{"formula": "Sn12Ge11TeO48", "sg": "P2/m, monoclinic", "xc": "B3LYP", "calculated Eg^SOC [eV]": 1.86}
{"formula": "BaPt4Cu(10-11)", "sg": "P-6m2, hexagonal", "xc": "DFT-r2SCAN", "γ_surf [J/m²]": 1.47}
{"formula": "Cu3VTe2S2", "sg": "Cmm2, orthorhombic", "xc": "r²SCAN+rVV10", "cell volume per atom [Å³/atom]": 21.9}
{"formula": "ZrNTe", "sg": "R-3m, rhombohedral", "xc": "DFT-r2SCAN", "cell volume per atom [Å³/atom]": 21.4}
{"formula": "NaThPd6", "sg": "P4/mmm, tetragonal", "xc": "DFT-r2SCAN", "shear modulus G [GPa]": 41, "elastic modulus [GPa]": 111}
{"formula": "Fe2P-type Pt2Ge", "sg": "P-62m, hexagonal", "case": "compare: structure", "xc": "DFT (LDA)", "LDA equilibrium volume [Å³/atom]": 14.92, "LDA formation energy [eV/atom]": -0.368}
{"formula": "Al2VTe4", "sg": "P-3m1", "xc": "r²SCAN+rVV10", "largest local moment [μ_B]": 2.56, "Js [T]": 0.00, "lowest energy among non-FM spin configurations, referenced to FM [meV per magnetic atom]": -6}
{"formula": "C11b HfPd2(1 1 0)", "xc": "DFT-r2SCAN", "γ_surf [J/m²]": 1.61}